According to r2SCAN+rVV10, SiH(NMe2)3 adsorbed on bare α-quartz SiO2(0001), closed by siloxane bridges (non-dissociative adsorption, θ = 0.70 nm⁻²) has a distortion energy of the surface on adsorption of 0.00 eV, a ΔE_def of the adsorbate of 0.03 eV, an interaction energy between the deformed adsorbate and the deformed surface of -0.57 eV and a non-local van der Waals contribution to the adsorption energy of -0.43 eV.

According to r2SCAN+rVV10, Sn(NMe2)4 adsorbed on Si(111), with one H on each top Si atom (non-dissociative adsorption, θ = 0.87 nm⁻²) has a distortion energy of the surface on adsorption of 0.01 eV, a ΔE_def of the adsorbate of 0.00 eV, an interaction energy between the deformed adsorbate and the deformed surface of -0.48 eV and a non-local van der Waals contribution to the adsorption energy of -0.43 eV.

According to r2SCAN+rVV10, the TaF5/TiN(100) adsorption system with a bare substrate (non-dissociative adsorption, θ = 0.86 nm⁻²) has a distortion energy of the surface on adsorption of 0.48 eV, a ΔE_def of the adsorbate of 1.77 eV, an interaction energy between the deformed adsorbate and the deformed surface of -6.11 eV, a non-local van der Waals contribution to the adsorption energy of -0.49 eV, an adsorption ΔZPE of 0.02 eV and a highest harmonic vibrational frequency of the adsorbate of 648 1/cm.

According to r2SCAN+rVV10, SiMe2(NMe2)2 adsorbed on bare amorphous InGaZnO4 (non-dissociative adsorption, θ = 0.86 nm⁻²) (remark: one small patch, and a learned potential made the glass) has a distortion energy of the surface on adsorption of 0.80 eV, a ΔE_def of the adsorbate of 0.66 eV, an interaction energy between the deformed adsorbate and the deformed surface of -3.62 eV and a non-local van der Waals contribution to the adsorption energy of -0.66 eV.